H/Ni(111) with 28.9 H atoms nm⁻² adsorbed on the originally clean surface, 0.62 nm² cell by r2SCAN+rVV10 (remark: from a provisional projection) => mean H-Ni ICOHP (added H bonded to 3 Ni, in an hcp hollow) -1.61 eV, mean H-Ni bond order ICOBI (added H bonded to 3 Ni, in an hcp hollow) 0.22
O interstitial in amorphous In-Zn-O (In:Zn = 1:3), at a site where it rests at charge 0 as a peroxide ion, with O bonded to Zn at 1.99 Å, In at 2.20 Å, In at 2.52 Å, and O bonded to Zn at 1.95 Å, In at 2.14 Å by r²SCAN (remark: a learned potential made the glass; not checked against measurements, and a related check on crystals missed; one site in one model) => transition level ε(0/-2) measured from the VBM 0.72 eV
aluminum antimonide [F-43m], B_i, with the pure elements as reservoirs by HSE06 (remark: a lower state may be missing; the guest may have taken a host atom's site; not checked against measurements) => energy of defect formation with the Fermi level at the gap centre 4.37 eV, most stable charge state with the Fermi level at midgap 1 e, charge-state +1 formation energy (EF at the VB maximum) 3.49 eV
amorphous InGaZnO4, O atom (neighbours Ga at 1.84 Å (which has 4 O), Zn at 1.88 Å (4 O), In at 2.16 Å (6 O); 2.37 Å from the defect) at interstitial H (charge 0; as H on metal; nearest metals Zn at 2.0 Å, Ga at 2.3 Å, Ga at 2.5 Å, Zn at 2.6 Å and Zn at 2.7 Å) by LAK on r2SCAN geometries (remark: a learned potential made the glass; the structure isn't a minimum in HSE06; this form is never the stable one in HSE06) => s contribution to the local spin moment in the PAW sphere 0.004 electrons, p contribution to the atom's net spin in its projector augmented-wave (PAW) sphere 0.108 electrons
peroxide defect formed by hole self-trapping (charge state +2) in amorphous In-Ga-Zn-O (In:Ga:Zn = 2:3:1), on atoms within a few Å of an O site at the top of the valence band, originally bonded to Zn at 1.90 Å, Zn at 1.92 Å, In at 2.07 Å by HSE06 (remark: a learned potential made the glass; not checked against measurements, and a related check on crystals missed; one site in one model) => transition level ε(+2/0) measured down from the CBM 1.63 eV, transition level ε(+2/0) measured from the VBM 0.87 eV
the aqueous cleavage of the Hf-N bond of Hf(OH)3-NHHf(OH)3 (a cluster model of the oxidised surface of a nitride of Hf) by HCl, 3 further explicit waters, etchant at 1 mol/L, its parts already together, a path on which the metal first binds the new group by ωB97M-V/C-PCM//B3LYP-D4 (remark: this method missed its lab check; the metal has fewer neighbors than in many solids, so may react far more easily than its film; the metal may hold too few waters; ωB97M-V's barriers on metals are below measured ones; forms with a further bridge, which can be much lower, were left out) => Gibbs energy of activation at 25 °C taken as the largest increase from the reactants or any preceding minimum 76.4 kJ mol⁻¹, log10 of the pseudo-first-order Eyring rate constant per bond in s⁻¹ at 25 °C and 1 mol/L preassociated etchant -0.6
surface reaction CH3(a) → CH2(a) + H(a) on Mo(110) with CH3 preadsorbed at 7.1 nm⁻², 1.12 nm² cell by harmonic transition-state theory on optB88-vdW//rev-vdW-DF2 (remark: the same calculation in rev-vdW-DF2 missed its lab check on clean surfaces' barriers) => log10(k1/s⁻¹), forward step, T = 200 °C 7.5, log10(k1/s⁻¹), forward step, T = 300 °C 8.5, log10(k1/s⁻¹), forward step, T = 400 °C 9.2
Gd,Ga-codoped t-ZrO2 (P42/nmc) with 3.12% Gd and 3.12% Ga on the cation sublattice and 1.56% of O sites vacant for charge compensation, stress-free, one quasi-random Zr30GdGaO63 cell by r2SCAN+rVV10 => average Z*_Born(Gd) 4.07 e, average Z*_Born(Zr) 5.40 e, average Z*_Born(Ga) 3.29 e, average Z*_Born(O) -2.69 e
clean Ru(0001), reaction Ru(tmm)(CO)3 → Ru(tmm)(CO)2* + CO* (Ru(tmm)(CO)3 = tricarbonyl(trimethylenemethane)ruthenium) at a full inhibitor layer of HCOOH (bound by HCOOH → CHO2* + ½ H2; 7.6 per nm²), less one molecule per cell,, 1.57 nm² cell, gas at 10 Pa by transition-state theory on rev-vdW-DF2//r2SCAN+rVV10 (remark: not checked against measurements; from a constrained structure, not a true saddle; the inhibitors move aside, over an unknown barrier; the top may be a constrained point on the way into the layer; with estimated vibrations) => Arrhenius Ea of the reaction from the adsorbed state at 250 °C 0.81 eV, log10[k(250 °C)/s⁻¹] for the adsorbed precursor state reacting 4.9, log10 kr (reverse reaction, kr in s⁻¹) at 250 °C 8.6, log10 of the one-way (forward) rate per site in s⁻¹ at 250 °C, with no reverse reaction -3.7
the reaction Ni(iPr-dad)2(g) + 2 SiH3CH3(g) → NiSi2(s) + 8/3 CH3C(CH2)NH2(g) + 4/3 CH2CNH(g) + 11/3 C2H4(g) + 10/3 H2(g), iPr-dad: 1,4-diisopropyl-1,4-diazabutadiene by rev-vdW-DF2 (remark: this method missed its lab check, putting depositions too far uphill) => ΔEel for the reaction 5.34 eV, Gibbs free energy of reaction at 200 °C and 1 bar partial pressure of each gas -1.31 eV, Gibbs free energy of reaction at 300 °C and 1 bar partial pressure of each gas -2.56 eV, Gibbs free energy of reaction at 400 °C and 1 bar partial pressure of each gas -3.81 eV
substitutional W on the Mo site next to Se vacancy in freestanding 2H-MoSe2 monolayer by rev-vdW-DF2 => stable charge state at midgap Fermi level 0.00 e
TiN [Fm-3m], O migration by the interstitial mechanism, under 1 bar each of H2O and H2, as if the solution stayed dilute and no compound formed by RPBE + harmonic transition-state theory on rescaled r2SCAN geometries and vibrations (remark: not checked against measurements) => base-10 logarithm of the permeability in atoms per meter per second at 100 °C -55.3, base-10 logarithm of the permeability in atoms per meter per second at 400 °C -21.5, base-10 logarithm of the permeability in atoms per meter per second at 800 °C -5.7
gas-phase oxidative addition CuCp + Si2H6 → Cu(SiH3)2Cp by transition-state theory with Eckart tunneling on ωB97M-V//ωB97X-D3(BJ) (remark: this method missed its lab check on rates; in ωB97M-V at 300 °C it's limited by collisions, so only an upper bound; overstated, as the saddle lies below the reactants; may be far slower at low pressure) => high-pressure-limit log₁₀(reaction efficiency per collision) at 100 °C 0.0, high-pressure-limit log₁₀(reaction efficiency per collision) at 200 °C 0.0, high-pressure-limit log₁₀(reaction efficiency per collision) at 300 °C 0.0, high-pressure-limit log₁₀(reaction efficiency per collision) at 400 °C 0.0
amorphous SiO2 film surface with an areal OH density of 4.1/nm², MoOCl4 adsorbed on a full inhibitor layer of acetic acid (bound by AcOH + OH* → C2H3O2* + H2O; 3.4 per nm²), less one molecule per cell,, 1.45 nm² cell by transition-state theory on HSE06-D3(BJ)//r2SCAN+rVV10 (remark: not checked against measurements; one patch of a glass that a learned potential made; the slab has a lower form; with estimated vibrations) => Arrhenius activation energy Ea,des for desorption of the intact molecule, T = 400 °C 0.97 eV, log10 of the first-order rate constant for molecular desorption in s⁻¹ at 250 °C 8.1, log10 of the first-order rate constant for molecular desorption in s⁻¹ at 400 °C 10.2, log10 of the first-order rate constant for molecular desorption in s⁻¹ at 550 °C 11.5
Al3Ti [I4/mmm], (110) surface, outer planes as cut: AlTi/Al2/AlTi/Al2 at depths of 0.0/1.4/2.7/4.1 Å, axes: 3.8 × 3.8 × 8.6 Å by rev-vdW-DF2 (remark: not checked against measurements) => workfunction 4.31 eV
Si(nPr)Cl3 adsorbed on bare Co(0001), coverage 1.19 per nm², reacted: split into SiC3H7Cl (on Co) and 2 × Cl (on Co), 2 Si-Cl bonds opened by r2SCAN+rVV10 (remark: this method missed its lab check; other products may be lower) => reactive adsorption energy relative to the gas-phase molecule (negative = exothermic) -2.73 eV
a-In–Ga–Zn–O with cation ratio In:Ga:Zn = 3:1:1, O atom (bonded to 2 In and 1 Ga; 3.06 Å from the defect) at an O vacancy (charge +2; the missing O was bonded to 3 In; nearest metals In at 2.2 Å, In at 2.2 Å, In at 2.7 Å, In at 3.4 Å and In at 3.6 Å) by LAK on r2SCAN geometries (remark: such values missed their lab check; a learned potential made the glass; includes a lasting rearrangement of the glass) => ¹⁷O quadrupolar coupling constant C_Q 4.79 MHz
amorphous In-Zn oxide (In:Zn = 1:1), Zn atom (bonded to 4 O at 1.92 to 2.04 Å), defect-free, quenched sample 2 by LAK on r2SCAN geometries (remark: such values missed their lab check; a learned potential made the glass) => nuclear quadrupole coupling constant C_Q of ⁶⁷Zn 21.8 MHz
β-silicon nitride [P6_3/m], N_i, in its lowest form at each charge by HSE06 (remark: the supercell may bias an open shell's anisotropy; not checked against measurements) => formation energy change ΔE_form of the defect in charge state 0 for a -1.5% hydrostatic change in cell volume 279 meV, formation energy change ΔE_form of the defect in charge state 0 for a +1.5% hydrostatic change in cell volume -275 meV, formation enthalpy change of the defect in charge state 0 with -2% equibiaxial strain in the (001) plane 827 meV, formation enthalpy change of the defect in charge state 0 with +2% equibiaxial strain in the (001) plane -847 meV, strain-induced shift in formation energy for the lowest-energy defect orientation, uniaxial stress along [100], -1% strain, q = 0 16 meV, strain-induced shift in formation energy for the lowest-energy defect orientation, uniaxial stress along [100], +1% strain, q = 0 -202 meV
reaction Co(cyclo[CCHCHCHCH])(Cp)* → Co(Cp)* + cyclo[CCHCHCHCH]* on Co/Si-terminated CoSi(100) by harmonic transition-state theory on r2SCAN+rVV10//rev-vdW-DF2 (remark: the same calculation in rev-vdW-DF2 missed its lab check on barriers; the energy of spin polarization is rev-vdW-DF2's; the slab's lower magnetic state isn't used) => log10(k1/s⁻¹), forward step, T = 200 °C 2.9, log10(k1/s⁻¹), forward step, T = 300 °C 4.7, log10(k1/s⁻¹), forward step, T = 400 °C 6.0, lg(k_rev/s⁻¹) at 300 °C, site-normalised, unit coverages 1.4
β-LiPb [Pm-3m], averaged over orientations, single crystal with fully diffuse surfaces by RPBE + a Boltzmann size-effect model (remark: not checked against measurements; its bulk resistivity comes from a calculation that missed its lab check; the phonons aren't converged; the lattice has imaginary phonons at 295 K in one or more functionals) => thin-film resistivity at 295 K and 5 nm thickness 25.2 μΩ cm, thin-film resistivity at 295 K and 10 nm thickness 19.9 μΩ cm, thin-film resistivity at 295 K and 20 nm thickness 17.4 μΩ cm, thin-film resistivity at 295 K and 50 nm thickness 16.1 μΩ cm
capacitor at V = 0 (film: wurtzite Zn0.67Mg0.33O (0001), both electrodes: NbN (111) with N termination), 8 cation planes thick, ordered alloy with zigzag chains of the rarer cation, rock-salt NbN strained to fit the film, abrupt single-domain model, planes counted from the interface that the polarization points away from by r2SCAN+rVV10 (remark: not checked against measurements; an electrode reconstructed) => avg. cation Bader charge, cation plane no. 7 1.41 e, avg. cation Bader charge, cation plane no. 8 1.40 e
aqueous [FeF3(OH)(H2O)2]²⁻, octahedral, quintet by ωB97M-V/SMD//B3LYP-D4 with 12 explicit outer waters => intrinsic atomic orbital charge summed over the explicit outer waters -0.61 e
rutile TiO2 with 1 Ti replaced by Al and 1 interstitial hydrogen in a supercell of 8 formula units, lowest arrangement found, (001) film at 0% biaxial strain, space group P1 by r2SCAN+rVV10 (remark: not checked against measurements) => strain energy with respect to the stress-free structure 0.0 meV per formula unit, average in-plane stress (tensile positive) 0.0 GPa
titanium disilicide [Cmcm], H_i, under 1 bar of H2, if no compound forms by r²SCAN (remark: not checked against measurements) => log₁₀ solubility of H (H/host atomic ratio) at 100 °C -19.0, log₁₀ solubility of H (H/host atomic ratio) at 400 °C -12.0, log₁₀ solubility of H (H/host atomic ratio) at 800 °C -8.8
gaseous ZnH(OH), name: hydrido(hydroxo)zinc by binary-encounter-Bethe (BEB) theory on Hartree-Fock orbitals with an ωB97M-V threshold (remark: not checked against measurements) => total electron impact ionisation cross-section at 100 eV 5.11 Å², total electron impact ionisation cross-section at 200 eV 4.49 Å², total electron impact ionisation cross-section at 500 eV 3.00 Å², total electron impact ionisation cross-section at 1000 eV 1.96 Å²
a-In–Ga–Zn–O with cation ratio In:Ga:Zn = 2:1:2, O atom (neighbours Zn at 1.91 Å (which has 4 O), Zn at 1.99 Å (3 O), In at 2.10 Å (6 O), Zn at 2.13 Å (5 O); 2.97 Å from the defect) at interstitial H (charge -1; as H on metal; nearest metals Zn at 1.6 Å, Zn at 1.7 Å, Ga at 2.8 Å, Zn at 3.3 Å and Ga at 3.3 Å) by LAK ΔSCF on r2SCAN geometries (remark: not checked against measurements; a learned potential made the glass; usually not the lowest form at this charge; without the cell's charged background, about 0.2 eV higher per unit of positive charge) => ΔEB(O 1s) with respect to the pristine-film O average 0.08 eV
Ir(111)-supported Ti3 cluster, lowest flat-lying form by r2SCAN+rVV10 => shortest Ti-Ti internuclear distance in the cluster 3.17 angstrom, nearest-neighbor distance to a surface Ir atom 2.31 angstrom, total Bader charge of the cluster 3.50 e, total Hirshfeld spin moment of the cluster 0.3 μB, cluster/support interaction energy with the isolated cluster kept at its adsorbed geometry (positive for attraction) 15.75 eV
Pca2₁ HfO2:N (6.25% anion-site substitution, 3.12% of O sites vacant for charge compensation), stress-free, Hf32O58N4 cell, uniform polarization reversal through the tetragonal structure by GGA-PBEsol (remark: the same calculation in r2SCAN+rVV10 missed its lab check; the tetragonal structure is distorted; real films switch at far lower fields) => intrinsic coercive field from the maximum slope of the switching path, forward 10.8 MV/cm, intrinsic switching field from the maximum slope of the energy path, backward 7.4 MV/cm
(001)Si/SiO2 structure (model no. 2), Si atom (bonded to 4 Si at 2.32 to 2.39 Å; 2.5 Å from the defect's centre; 1.4 Å into the Si from the interface) at an O vacancy with added H (charge 0; spin moment 1 μB; 1.1 Å into the Si from the interface) in a stack by PBEsol ΔSCF on HSE06 geometries (remark: atoms' shifts narrowly missed their lab check; one small model of the interface; the passivant doesn't stay bonded at the defect; the frozen core made Si's shifts 12% too large in test molecules) => initial-state component of the Si 2p binding-energy shift, referenced to the average peak position inside the pristine silicon -0.30 eV, ΔBE(Si 2p), final-state term, w.r.t. mean line inside defect-free Si 0.09 eV
TiRuGe [Ima2], r2SCAN structure, axes c < a < b by HSE06 => Sharvin conductance per unit area through the (111) plane 0.168 ×10¹⁵ S/m²
interstitial H atom in the vicinity of the a-ZrO2/a-Al2O3 interface, 1.7 Å into the amorphous Al2O3 from interface 1, bonded to 1 O at charge +1, bonded to 1 Al at charge -1, Fermi level at the VBM of amorphous ZrO2, against H2 molecules by r²SCAN (remark: one site in one model; not checked against measurements) => E^f (q = +1) -2.40 eV, E^f (q = -1) 3.73 eV